CO2 (P42/mnm), started as P41212; HSE06+D3; energy relative to the P42/mnm phase: -0.01 meV/atom